Simulation summary

Within r2SCAN + T-matrix and Boltzmann transport, a Bi dopant on a C site (Bi(C)) in 3C-SiC (F-43m) (q = +1, no scattering by free electrons or holes) (remark: this method missed its lab check on dopants that give free carriers; the defect's scattering is probably a little low) is found to have a concentration of defects at which the phonon thermal conductivity at room temperature falls by 10% of 1.9e+18 cm^-3 and a concentration of defects at which the phonon thermal conductivity at room temperature falls by 50% of 3.2e+19 cm^-3. Within HSE06 (partly with r2SCAN force constants) + T-matrix and Boltzmann transport, Bi on Al's site in alpha-Al2O3 (R-3c) (neutral, averaged over directions) (remark: the same calculation in r2SCAN missed its lab check; may not be converged in the phonon mesh) is found to have a concentration of defects at which the phonon thermal conductivity at room temperature falls by 10% of 1.2e+19 cm^-3 and a concentration of defects at which the phonon thermal conductivity at room temperature falls by 50% of 1.9e+20 cm^-3.